First-principles data

Formula; Space group; Case; Functional; Surface energy per unit area [J/m2]
Ga4Rh5Fe; P4/mmm; (103) surface plane; r2SCAN+rVV10; 2.14